Calculated properties

Formula, Space group, System, Functional, Density of states within about 0.4 eV of the Fermi level [states/eV per atom]
GaCuTa4, I422, "neutral Ta_{Ga}, calculated in a cell of 24 atoms", r2SCAN+SOC, 0.743
Al4Au8Ca, C2/m, "Ge_{Al}, substituted fraction x = 1/8", r2SCAN+D3(BJ)-ATM, 0.296